A Sr substitutional on Ca in AsCaNNi in P4/nmm, #129 (1 in every 8 substituted) was studied in rev-vdW-DF2, where its DOS within ~0.4 eV of EF equals 0.387 states/eV per atom. A Mo substitutional on Zr (next to 3 C and 3 N) in CN2TiZr2 in P3m1, #156 (doped with 25% molybdenum) was studied in r2SCAN, where its DOS within ~0.4 eV of EF equals 0.365 states/eV per atom.